{"formula": "amorphous indium gallium oxide with an atomic In:Ga ratio of 3:1", "case": "O atom (bonded to 3 In; 3.38 Å from the defect) at an O vacancy holding one H (charge -1; as H on metal; the missing O was bonded to 2 In and 2 Ga; nearest metals Ga at 1.8 Å, In at 2.3 Å, In at 2.6 Å, Ga at 3.4 Å and Ga at 3.5 Å)", "xc": "r²SCAN", "remark": "not checked against measurements; a learned potential made the glass; the structure isn't a minimum in HSE06; it may ionize in a larger cell; metals trap two of the electrons, and in HSE06 such forms are almost never as stable as charge +1; includes a lasting rearrangement of the glass; without the cell's charged background, about 0.2 eV higher per unit of positive charge; with the core hole its sign may differ", "initial-state oxygen 1s core-electron binding energy minus its mean value in the film without defects [eV]": -0.09, "O 1s BE shift (initial state only, same atom, defective minus pristine) [eV]": -0.15}
{"formula": "SiO2(101) (α-cristobalite, 4.9 single silanols/nm²)", "case": "band of the antisymmetric Si-O stretch of O bonded to two Si (one mode per cell) at the reacting site after the step O-H* + Si(nPr)(OMe)3 → O-Si(OMe)3* + C3H8, cell area 1.6 nm²", "xc": "rev-vdW-DF2", "remark": "the product may have lower forms", "mean bond distance of the stretching bonds [angstrom]": 1.625}
{"formula": "amorphous SnO2 network", "case": "reaction Sn-O + H2O → Sn-OH + H-O of one molecule with one Sn-O bond, for cleavage of one 1.93 Å bond selected for a low transition-state energy, where the attacked Sn has 5 O neighbors and the departing O has 2 Sn neighbors, with an Sn–O–Sn angle of 128°", "xc": "rev-vdW-DF2 on r2SCAN+rVV10 geometries", "remark": "the same calculation in r2SCAN+rVV10 missed its lab check on reaction energies; a learned potential made the glass; other bonds change too; the search is unsure in glasses with a metal; the attacked bond doesn't fully break", "reaction energy relative to the gas-phase molecule and the pristine glass (negative = exothermic) [eV]": -1.13}
{"formula": "N3≡Ga• dangling bond near the SiO2/Al0.25Ga0.75N polar-face interfaces", "case": "0.6 Å into the Al0.25Ga0.75N from interface 1, the metal face, (0001), of Al0.25Ga0.75N against SiO2, total charge 0, reaction: among the atoms of Ga-H + NH3, a step that breaks Ga-H, Ga-O and N-H and forms Al-N, Al-H, Ga-O and H-H", "xc": "r2SCAN+rVV10", "remark": "one path at one site in one model; the H2 is bound to the site; not checked against measurements", "ΔE = E_final − E_initial [eV]": 1.15}
{"formula": "interstitial H near the interface of Al2O3 on In-terminated InP(001)", "case": "0.7 Å into the amorphous Al2O3 from interface 2, the lower cation-terminated (001) face of InP against Al2O3, bonded to 1 O at charge +1, bonded to 1 In at charge -1, Fermi level at the VBM of InP, against H2 molecules", "xc": "r²SCAN", "remark": "one site in one model; includes a wider rearrangement of the stack; its depth differs with its charge; not checked against measurements", "ΔHf (q = +1) [eV]": -1.26}
{"formula": "amorphous In-Ga-Zn oxide (In:Ga:Zn = 1:4:1)", "case": "Ga atom (bonded to 4 O at 1.79 to 1.95 Å), defect-free, quenched sample 7", "xc": "r2SCAN with semicore states", "remark": "such values missed their lab check; a learned potential made the glass", "C_Q(⁷¹Ga) [MHz]": 27.1}
{"formula": "surface reaction MoO2I2_ads → MoO2I_ads + I_ads on Mo(110) with 10.7 × 10¹⁴ cm⁻² of preadsorbed CO", "case": "surface cell area 1.12 nm²", "xc": "optB88-vdW//rev-vdW-DF2", "remark": "the same calculation in rev-vdW-DF2 missed its lab check on clean surfaces' barriers; the barrier may be too high, as the path starts above the reactants' lowest state; the saddle has no imaginary mode on a rigid slab; the layer rearranges into a higher form than its reference, and a lower one may exist", "Ea,app (from the gas-phase reactant) [eV]": -0.14, "coverage-induced shift of the transition-state energy from its clean-surface value, both relative to the gas phase [eV]": 5.71}
{"formula": "polar Pca2₁ phase of Hf0.5Zr0.5O2 with 12.5 cat.% Ce", "case": "(111)-oriented film at 0% epitaxial strain, biaxial, one Hf14Zr14Ce4O64 special quasirandom structure, uniform switching in which polar layers become spacers and vice versa", "xc": "GGA-PBEsol", "remark": "not checked against measurements", "ferroelectric switching barrier [meV per formula unit]": 35.8, "total energy change on polarization reversal with the dopant configuration frozen [meV per formula unit]": 4.7, "Psp (half the switching charge along c) [μC cm⁻²]": 48.0}
{"formula": "Ge(100)-(2×1), with one Cl on each dimer atom, after replacing 4.7 Cl per nm² by F", "case": "reaction Cl(surface) + HF(g) → F(surface) + HCl(g), 1.28 nm² cell", "xc": "RPBE//r2SCAN+rVV10", "remark": "r2SCAN+rVV10 missed its lab check on metals", "coverage-averaged reaction energy, 0 → this coverage [eV]": 0.25, "average ΔE of reaction over the coverage range from 3.1 per nm² to the present coverage [eV]": 0.25}
{"formula": "one silicon atom adsorbed on a 1T-phase ZrS2 monolayer", "xc": "transition-state theory on rev-vdW-DF2 with r2SCAN+rVV10's prefactor", "remark": "the same calculation in r2SCAN+rVV10 missed its lab check on barriers", "adatom hop rate per path along the easy diffusion direction at 25 °C [s⁻¹]": 6200, "adatom hop rate per path along the easy diffusion direction at 100 °C [s⁻¹]": 390000, "adatom hop rate per path along the easy diffusion direction at 250 °C [s⁻¹]": 4.3e+07, "adatom hop rate per path along the easy diffusion direction at 400 °C [s⁻¹]": 5.9e+08}
{"formula": "Zn(C2H5)(acac)(ads) → Zn(C2H5)(ads) + acac(ads) on Co(0001)", "case": "acac: acetylacetonate", "xc": "rev-vdW-DF2", "remark": "this method missed its lab check; the path may not begin at the reactant's pose; no saddle, as the path falls straight to the products; the top lies below the separated reactants or products", "apparent barrier along the proposed path, referenced to the gas-phase reactant [eV]": -1.77}
{"formula": "the aqueous cleavage of the In-O bond of In(OH)2(H2O)-OZn(OH)(H2O)2 (a cluster model of an oxide of In, Ga, Zn or Sn, such as IGZO or ITO) by oxalic acid", "case": "3 further explicit waters, etchant at 1 mol/L, a path on which the metal first binds the new group", "xc": "ωB97M-V/SMD//B3LYP-D4", "remark": "this method missed its lab check; a structure keeps a stray imaginary mode; includes the metal's uptake of water; the metal may hold too few waters; forms with a further bridge, which can be much lower, were left out", "ΔGPC relative to isolated reactants (T = 25 °C) [kJ/mol]": -104.3}
{"formula": "an extra C atom in amorphous Ti35Al15N50", "case": "in one cell, at the most stable site, with nearby atoms Ti 1.95, Al 1.97, Ti 2.08, Ti 2.22, Ti 2.32, Ti 2.48 Å away", "xc": "r²SCAN", "remark": "a learned potential made the glass", "Bader charge on C [e]": -2.12, "C partial volume (approx.) [Å³]": 4.6, "change in total magnetic moment of the supercell when C is added [μB]": 0.75, "largest shift in a host atom's position (one titanium atom) [angstrom]": 1.22}
{"formula": "bond-cleaving attack of HF, accompanied by H3PO4, on the Si–N bond of the Si3N4 cluster model Si(NH2)(OH)2-NHSiH3 in water", "case": "reactants plus 3 explicit H2O, preformed etchant complex conc. 1 M, associative mechanism", "xc": "r2SCAN-D4/SMD//B3LYP-D4", "remark": "this method missed its lab check; no saddle was found, so a constrained structure stands in for it", "ΔG(TS6, Si–N cleavage) vs. separated reactants at 25 °C [kJ/mol]": -46.4}
{"formula": "ScAl", "sg": "Pm-3m", "case": "freestanding 2.87-nm-thick (100)-oriented thin film, 17 atomic layers, Al-terminated on both sides, T = 300 K, transport along [010]", "xc": "PBEsol on rescaled r2SCAN geometries", "remark": "not checked against measurements", "Sharvin conductance per width GSh/W at a Fermi-level offset of -0.2 eV [G₀/nm]": 14.7, "Sharvin conductance per width GSh/W at a Fermi-level offset of -0.1 eV [G₀/nm]": 14.1, "Sharvin conductance per width GSh/W at a Fermi-level offset of +0.1 eV [G₀/nm]": 12.9, "Sharvin conductance per width GSh/W at a Fermi-level offset of +0.2 eV [G₀/nm]": 13.0}
{"formula": "4H-SiC", "sg": "P6_3mc", "case": "(Ge_Si–Vac_Si) defect complex, both defect sites at hexagonal (h) Si positions, net magnetization 3 μB in charge state -1 and 2 μB in charge state -2, with charge state -2 in a metastable structure", "xc": "DD-r2SCAN", "remark": "the spin is unsure; the pair isn't bound at some charges; such values missed their lab check", "vertical PL energy, conduction band electron captured by the defect at q = -1 [eV]": 0.46, "vertical defect-to-conduction-band transition energy, initial charge -2 [eV]": 1.22, "photon energy of vertical emission on hole capture at charge -2, if radiative [eV]": 2.29, "vertical photoionisation energy for hole release from charge state -1 [eV]": 3.04}
{"formula": "bare (001) surface of C54-TiSi2", "case": "Mo atom (in C6MoO5; bonded to 6 C) of reacted Mo(CO)6 (split into C6MoO5 (on Si and Ti) and O (on Si and Ti)), adsorption density 0.64 nm⁻²", "xc": "r2SCAN+rVV10", "remark": "the thin slab distorts; the surface is metastable, as it has a lower form; other products may be lower", "minimum Mo–C bond length [angstrom]": 2.01, "largest bond length d(Mo–C) [angstrom]": 2.28, "height above the topmost non-hydrogen atom of the adsorbate-free surface [angstrom]": 3.0}
{"formula": "amorphous In-Ga-Zn oxide (In:Ga:Zn = 2:1:1)", "case": "In atom (bonded to 6 O; to 7 O without the defect; 2.25 Å from the defect) at an O vacancy (charge 0; the missing O was bonded to 3 In and 1 Zn; nearest metals In at 1.8 Å, Zn at 2.1 Å, In at 2.3 Å, In at 2.3 Å and Ga at 3.3 Å)", "xc": "LAK on r2SCAN geometries", "remark": "such values missed their lab check, which had only other elements; a learned potential made the glass; the sign means little, as η is near 1", "C_Q(¹¹⁵In) [MHz]": 222}
{"formula": "orthorhombic Hf0.5Zr0.5O2 between W(001) electrodes with 6.0 more O per nm²", "case": "O atom (bonded to 1 Si at 1.65 Å, 2 Hf at 2.35 to 2.54 Å and 1 Zr at 2.40 Å; bonded to the added Si; 4.1 Å into the orthorhombic Hf0.5Zr0.5O2 from the electrode's outer plane that the polarization points towards) at Si on Zr's site (3.5 Å into the orthorhombic Hf0.5Zr0.5O2 from the electrode's outer plane that the polarization points towards) in a stack", "xc": "LAK ΔSCF on r2SCAN geometries", "remark": "atoms' shifts narrowly missed their lab check; one small model of the interface; the stack has a lower, rebuilt form; atoms move off their sites", "O 1s chemical shift relative to the same atom in the absence of the defect [eV]": 1.61}
{"formula": "hydrogenated amorphous silicon-carbon alloy (a-SiC:H) with 42 at.% H (model composition Si40C44H60)", "case": "reaction Si-C + CH3OH → Si-OCH3 + H-C of one molecule with one Si-C bond, attack at Si in 4-fold C coordination, breaking a typical 1.89 Å bond to C, which has 2 H and 2 Si nearest neighbors and bond angles of 105°, 107° and 115° with that bond", "xc": "r2SCAN+rVV10", "remark": "this method missed its lab check on reaction energies; the glass is a bond-switching model; other bonds change too", "reaction energy relative to the gas-phase molecule and the pristine glass (negative = exothermic) [eV]": 1.35}
{"formula": "gaseous IrHCl3", "case": "name: trichlorohydridoiridium", "xc": "G0W0@ωB97X-D3(BJ)//ωB97X-D3(BJ)", "remark": "not checked against measurements", "BE of occupied level 13 (levels counted from the highest, degeneracies grouped) [eV]": 14.8, "BE of occupied level 14 (levels counted from the highest, degeneracies grouped) [eV]": 14.8, "BE of occupied level 15 (levels counted from the highest, degeneracies grouped) [eV]": 14.9, "BE of occupied level 16 (levels counted from the highest, degeneracies grouped) [eV]": 15.1, "BE of occupied level 17 (levels counted from the highest, degeneracies grouped) [eV]": 25.0, "BE of occupied level 18 (levels counted from the highest, degeneracies grouped) [eV]": 25.6}
{"formula": "transition state 1 of the reaction in which water, aided by H3PO4, splits the Si–Ge bond of the SiGe cluster model Si(OH)3-GeH3 in aqueous solution", "case": "3 further explicit waters, etchant at 1 mol/L, associative path; at this point: Si-O forms", "xc": "ωB97M-V/SMD//B3LYP-D4", "bond order (Wiberg) of the Si–Ge linkage to the departing fragment": 0.90, "IAO-derived charge of the silicon center [e]": 1.53, "net atomic charge of the leaving Ge from IAO population analysis [e]": 0.17, "Si-O Wiberg bond order (forming bond)": 0.24}
{"formula": "Si0.75Ge0.25(110)/SiO2 heterostructure with the Si0.75Ge0.25 epitaxially strained to Si", "case": "O atom (bonded to 2 Si at 1.61 Å with an angle of 146°; 3.5 Å from the defect's centre; 5.0 Å into the amorphous SiO2 from the interface) at an O vacancy (charge 0; 3.4 Å into the amorphous SiO2 from the interface) in a stack", "xc": "PBEsol ΔSCF on HSE06 geometries", "remark": "atoms' shifts narrowly missed their lab check; one small model of the interface", "core-level shift (CLS) of O 1s from its mean binding energy inside the pristine (defect-free) amorphous SiO2 [eV]": -0.19, "ΔE_init(O 1s) relative to the mean binding energy inside defect-free a-SiO2 [eV]": -0.08, "O 1s binding energy shift arising from final-state effects, relative to the average line inside the amorphous SiO2 in the absence of the defect [eV]": -0.11}
{"formula": "transition state for O penetration into the Ru(10-11) surface", "case": "7 O adatoms per cell (10.6 per nm²), the least tightly bound one between its lowest-energy adsorbed and absorbed (up to 2.15 Å deep) states, the rest staying on the surface", "xc": "rev-vdW-DF2", "maximum displacement of a substrate atom due to all O atoms in the supercell [angstrom]": 1.57, "total host strain energy E_strain from all O atoms in the cell [eV]": 3.52}